Simulation summary

Compound  Symmetry  System  Method  Remark  Principal ¹⁰¹Ru hyperfine coupling constant of smallest magnitude [MHz]  Principal ¹⁰¹Ru hyperfine coupling constant (intermediate in magnitude) [MHz]  A(¹⁰¹Ru) principal component of largest magnitude [MHz]  Core-polarisation contribution to A_iso(Ru-101) [MHz]
4H-SiC  P63mc  Ru on Si's site, 4H polytype, charge -1, spin 1/2, on the hexagonal site of Si, about Cs symmetry, nucleus: Ru with 4 C at 2.00 to 2.07 Å, part of the defect and with the most spin  HSE06  transition-metal guests' couplings missed their lab check; the orbital term is left out, and may be large  -35.1  48.0  59.4  10.1